Computed values

Within r2SCAN+rVV10, the reaction Al(PEt3)* + 3 F* → Al vacancy + AlF3(PEt3)(g) at a top Al atom (originally bonded to 5 F) on alpha-AlF3 (01-12), 5-fold coordinated site (A = 1.92 nm² per surface cell) (remark: not checked against measurements) is found to have an energy change on desorption of the etch product of 5.98 eV.